{"compound": "amorphous 2:1:1 indium-gallium-zinc oxide", "system": "In atom (bonded to 5 O; to 6 O without the defect; 3.34 Å from the defect) at an O vacancy holding one H (charge -1; as H on metal; the missing O was bonded to 3 In and 1 Ga; nearest metals In at 1.8 Å, In at 2.4 Å, Ga at 2.6 Å, In at 3.5 Å and In at 3.6 Å)", "method": "HSE06 on r²SCAN geometries", "remark": "such values missed their lab check, which had only other elements; a learned potential made the glass; it may ionize in a larger cell; metals trap two of the electrons, and in HSE06 such forms are almost never as stable as charge +1; includes a lasting rearrangement of the glass; the sign means little, as η is near 1", "¹¹⁵In NQCC (C_Q) [MHz]": 276}